Simulation summary

RPBE run on LiRh3 in Imm2 (remark: not checked against measurements) finished: λe-ph = 0.412, a-axis transport EPC constant = 0.480, λtr (∥ b) = 0.430, λtr along the c axis = 0.440, logarithmic average phonon frequency ω_log = 18.0 meV
r2SCAN run on LaCu2Si2 in I4/mmm (remark: not checked against measurements) finished: λe-ph = 0.292, a-axis transport EPC constant = 0.304, λtr along the c axis = 0.299, logarithmic average phonon frequency ω_log = 19.2 meV